DFT results

r2SCAN+rVV10 run on α-cristobalite SiO₂(101) slab terminated by 4.9 single Si–OH groups per nm² of surface, etch step (*CH2)(*O)2SiF + HF(g) + NH3(g) → (*CH2)(*O)SiF2 + *OH + NH3(g) (HF breaking the Si-O back bond, with NH3 as the proton's relay; CH2 in place of one of the site's O neighbours), 1.63 nm² cell finished: vacuum-referenced highest occupied eigenvalue of the slab prior to the step = -8.19 eV, vacuum-aligned LUMO level of the starting slab = -1.49 eV, E_HOMO − E_vac of the slab (after the step, any gaseous product desorbed) = -7.97 eV, E_LUMO − E_vac of the slab (after the step, any gaseous product desorbed) = -1.47 eV
r2SCAN+rVV10 run on H-terminated Si(110) (one H per surface Si atom), etch step (*Si)(*SiH)2SiH + HF(g) → (*Si)(*SiH)2SiF + H2(g) (HF replacing H), 1.25 nm² cell (remark: its k-points omit Γ, so the gap may be too wide) finished: vacuum-referenced highest occupied eigenvalue of the slab prior to the step = -5.31 eV, vacuum-aligned LUMO level of the starting slab = -3.23 eV, E_HOMO − E_vac of the slab (after the step, any gaseous product desorbed) = -5.45 eV